{"formula": "BaMgAsCl", "sg": "P4/nmm", "xc": "DD-RSH-CAM", "calculated band gap [eV]": 2.5}
{"formula": "TaW₃Mo₃Al", "sg": "R3", "xc": "hybrid DFT (HSE06)", "calculated band gap [eV]": 0.0}
{"formula": "InB₃As₂Sb₂", "sg": "R3m", "xc": "HISS", "remark": "doubtful", "calculated band gap [eV]": 0.5}
{"formula": "AcBr2I", "sg": "Cmcm", "xc": "DFT (PBEsol)", "calculated band gap [eV]": 2.7}
{"formula": "MnFeZn₄", "sg": "P4/mmm", "case": "-0.8% uniaxial strain along [100]", "xc": "DFT (r2SCAN)", "calculated band gap [eV]": 0.0}
{"formula": "Ta4TiN5", "sg": "P-6m2", "xc": "HISS", "calculated band gap [eV]": 0.0}
{"formula": "RuW₃CN₃", "sg": "P6̄m2", "xc": "SCAN", "calculated band gap [eV]": 0.0}
{"formula": "MgZn₃S₂Se₂", "sg": "R3m", "case": "-1% uniaxial strain along [0001]", "xc": "evGW0@r2SCAN", "calculated band gap [eV]": 3.1}